First-principles data

An O atom (bonded to 1 In, 1 Ga and 1 Zn; 3.28 Å from the defect) at an O vacancy (charge +2; the missing O was bonded to 1 In and 3 Zn; nearest metals In at 2.0 Å, Zn at 2.0 Å, Zn at 2.3 Å, Zn at 3.1 Å and Zn at 3.2 Å) in low-density amorphous InGaZnO4 (4.75 g/cm³) was studied in HSE06 on r2SCAN geometries (remark: such values missed their lab check; a learned potential made the glass), where its ¹⁷O C_Q equals 4.51 MHz.